crystal & symmetry & theory & frequency of the lowest Γ-point optical mode (negative values denote imaginary frequencies) [1/cm] \\
\hline
ReSTe & P-6m2 & rVV10 & 22.27 \\